First-principles data

Q: What does DFT (r2SCAN) give for an H atom (of a hydroxyl; nearest O at 0.984 and 1.71 Å; its O has Zn at 1.97 Å (which has 5 O), In at 2.13 Å (6 O)) at interstitial H (charge +1; as a hydroxyl; nearest metals Zn at 2.3 Å, In at 2.6 Å, Ga at 2.6 Å, Zn at 2.7 Å and In at 3.0 Å) in amorphous phase of InGaZnO4 (270 K/ps quench) (remark: such values missed their lab check, which had only other elements; a learned potential made the glass)?
A: The C_Q (e²qQ/h) of ²H is 0.229 MHz and the EFG tensor asymmetry is 0.04.